With r2SCAN+rVV10, we obtain for ZrSnPo (P4/nmm) an Im ε_inter at ħω = 0.5 eV of 8.4, an Im ε_inter at ħω = 0.75 eV of 8.6, an Im ε_inter at ħω = 1 eV of 14, an Im ε_inter at ħω = 1.25 eV of 16, an Im ε_inter at ħω = 1.5 eV of 17 and an Im ε_inter at ħω = 2 eV of 23.

Calculations on TlPb2LaS4 (P2/m) with r2SCAN shifted to the HSE06 gap+SOC yield a calculated excess of the optical onset over the energy gap of 0.27 eV, an E_onset (direct absorption, α = 10/μm) of 2.08 eV, an optical absorption coefficient for vertical transitions at a wavelength of 589 nm of 11 per μm and an ideal solar conversion efficiency of a 0.5 micron thick PV cell without phonon-assisted absorption of 19.6 %.

With r2SCAN+rVV10, we obtain for LiSnAsF6 (P3) an avg. Bader charge (Li) of 0.92 e, an avg. Bader charge (Sn) of 1.61 e, an avg. Bader charge (As) of 2.07 e and an avg. Bader charge (F) of -0.77 e.

With DFT (r2SCAN), we obtain for Ti3NiPt2 (Cmmm) a maximum sphere-projected spin moment of 0.57 Bohr magnetons.

With DFT (r2SCAN), we obtain for LiH3As2O7 (C2/m) a m_e* at 3° from the (100) plane normal of 0.54 m₀, an electron effective mass m_e* along the b direction of 0.56 m₀ and an electron mass 3° off the c-axis of 0.59 m₀.

With DFT (r2SCAN), we obtain for SrCaCuF6 (P-31c) an electron DOS mass m_de of 17 m₀, an effective density of states in the conduction band at room temperature of 1.7e+21 per cm³, a gap to the next-higher conduction band in the same spin channel of 0.00 eV, an energy of the opposite-spin conduction band minimum above the CBM of 3.20 eV, an effective mass of a hole (m*_h) of 46 m₀ and a hole DOS mass m_dh of 15 m₀.

In the lab, WN (phase not stated) shows a formation enthalpy of -24 kJ/mol. With DFT (r2SCAN), we obtain for WN (Pnma) an E_f of -0.27 eV per atom.

Calculations on BeAlB (F-43m) with DFT (r2SCAN) yield a second-order elastic constant C11 of 394 GPa, a second-order elastic constant C12 of 21.5 GPa and a second-order elastic constant C44 of 119 GPa.

With DFT (r2SCAN), we obtain for Li3Ca2OsO6 (C2/m) an E_f of -2.25 eV per atom.

Calculations on C17H18N2OS (P-1) with r2SCAN+rVV10 yield an effective hole mass 6° away from the [110] direction of 14 m₀.

Calculations on Ti2Ru5GeB2 (P4/mbm) with DFT (r2SCAN) yield a plasma energy of 3.32 eV, a Fermi velocity v_F (rms) of 3.42 ×10⁵ m/s, a figure of merit ρ_0λ of 17.1 ×10⁻¹⁶ Ω m², a minimum plasma energy ħω_p of 2.08 eV, a largest intraband plasma frequency of 4.95 eV and a ρ × λ (best axis) of 8.69 ×10⁻¹⁶ Ω m².

Calculations on CdMn3I8 (R-3m) with r2SCAN+U+rVV10 yield a Mn spin moment magnitude (with SOC) of 4.63 Bohr magnetons.